Calculated properties

| crystal | symmetry | case | functional | remark | formation energy E_f [eV] |
|---|---|---|---|---|---|
| TiTaN2 | I41/amd | V_N^{×} center, removed N referred to the pure element | RPBE on rescaled r²SCAN geometries | not checked against measurements; the real crystal is probably full of vacancies, unlike this ideal one | 1.52 |